DFT results

Formula & Method & Remark & E_ads (vs. isolated atom, negative = bound) [eV] \\
\hline
single Os atom adsorbed on Cu(110) & r2SCAN+rVV10 & this method missed its lab check on metal adatoms; the adatom is metastable, as it's lower once it enters or rearranges the surface & -5.149 \\
Cu adatom on pseudomorphic 2 ML Mo/Ru(0001) & RPBE & the same calculation in r2SCAN+rVV10 missed its lab check on metal adatoms; a lower site may have been missed; the adatom is partly embedded, or the surface buckles under it; probably depends on the cell's size; the added element's arrangement is assumed & -2.981 \\
Hf₁/h-BN monolayer (single adatom) & r2SCAN+rVV10 & this method missed its lab check on metal adatoms & -0.856 \\
single Ir atom adsorbed on monolayer 1T-SnS2 & HSE06+D3(BJ)//r2SCAN+rVV10 & the same calculation in r2SCAN+rVV10 missed its lab check on metal adatoms & -5.410 \\
a single N adatom on bare InAs(110) & rev-vdW-DF2 & not checked against measurements; the adatom is metastable, as it's lower once it enters or rearranges the surface & -2.779 \\
single Mn atom adsorbed on Au(100) & PBEsol & the same calculation in r2SCAN+rVV10 missed its lab check on metal adatoms & -3.660 \\
single Na atom adsorbed on W(100) & PBEsol & the same calculation in r2SCAN+rVV10 missed its lab check on metal adatoms & -2.148 \\
one Au adatom on H/Ge(100)-(2×1) with H–Ge–Ge–H dimers & rev-vdW-DF2 & the same calculation in r2SCAN+rVV10 missed its lab check on metal adatoms; the adatom is metastable, as it's lower once it enters or rearranges the surface & -2.086 \\
single V atom adsorbed on Rh(110) & RPBE & the same calculation in r2SCAN+rVV10 missed its lab check on metal adatoms; the adatom is metastable, as it's lower once it enters or rearranges the surface; functionals disagree on its spin & -5.119 \\
single Ni atom adsorbed on Ir(110) & RPBE & the same calculation in r2SCAN+rVV10 missed its lab check on metal adatoms & -4.278 \\